We ran CCSD(T)//ωB97X-D3(BJ) on the gas-phase dissociative ionization e⁻ + SnMeCl2 → SnMeCl + Cl⁺ + 2 e⁻ (remark: not checked against measurements) and found that its thermochemical threshold at 0 K is 15.34 eV. When an isolated slab with 4 metal-atom layers built from bulk P21/c HfO2 in the (110) orientation (without adsorbed species) is calculated with HSE06 on r2SCAN+rVV10 geometries (remark: not checked against measurements; the k-mesh can miss a band edge), the EA (bulk band edge, mean of both faces) is 1.26 eV. When the aqueous cleavage of the Si-O bond of SiH-O at a corner of the cage Si4O6, whose other corners bear H (a cluster model of hydrogen silsesquioxane) by HF with H3O⁺ (associative route in 1 M pre-associated etchant with 3 extra explicit solvent waters) is calculated with ωB97M-V/SMD//B3LYP-D4 (remark: this method missed its lab check), the electronic energy of the pre-reaction complex with respect to the separated reactants is -23.8 kJ/mol, the Eel(TS1) − Eel(separated reactants) for Si–F bond formation with H transfer is -20.3 kJ/mol, the electronic energy of the intermediate adduct with respect to the isolated reactants is -32.3 kJ/mol, the electronic energy of transition state 2, where the silicon–oxygen bond breaks and 2 hydrogen transfers occur, relative to infinitely separated reactants is -25.0 kJ/mol and the electronic energy ΔE of the product complex referenced to the free reactants is -115.5 kJ/mol. When Al(CH2CHCH2)(CH3)2/IrAl(110) with mixed Al/Ir termination is calculated with rev-vdW-DF2 (remark: this method missed its lab check; some starts fell apart, so it may be short-lived), the surface binding energy of the adsorbate, Eb (negative if bound) is -2.82 eV and the E_f [reference phases: Al(s), CH4(g), H2(g)] is 1.79 eV. We ran CCSD(T)//ωB97X-D3(BJ) on the NCO⁺ + In + 2e⁻ fragmentation channel of gas-phase In(NCO) under electron ionization (remark: not checked against measurements) and found that its thermochemical threshold at 0 K is 15.87 eV. When the gas-phase abstraction Ru(C2H5)Cp(CO)2 + NH2 → Ru(CH3CH)Cp(CO)2 + NH3 is calculated with ωB97X-D3(BJ), the Hirshfeld atomic charge of ruthenium in product 1 is 0.33 e, the interatomic distance R(N-H) of the newly created bond in the second product is 1.01 Å, the Mayer bond order (MBO) of the newly formed N–H bond in the second product is 1.00 and the q(N) (Hirshfeld, second product) is -0.33 e. We ran a collision-limit estimate on r2SCAN-D4//PBE0-D3(BJ) on the gas-phase reaction SnMe3(OH) → SnMe2(OH) + Me (remark: not checked against measurements) and found that its upper bound on log10(k∞/s⁻¹) at 200 °C is -10.2, its upper bound on log10(k∞/s⁻¹) at 300 °C is -5.2 and its upper bound on log10(k∞/s⁻¹) at 400 °C is -1.7. When Si lattice sites left vacant at random in NbSi2 in P6222, no. 180 (defect-to-lattice-site ratio 12.2:100, corresponding to 18% of the silicon positions) is calculated with PBEsol (remark: many defects may have changed form on relaxing; not fully relaxed), the typical Nb–Nb NN distance is 3.13 Å, the typical nearest-neighbor distance from Nb to Si is 2.57 Å and the typical Si–Si NN distance is 2.52 Å.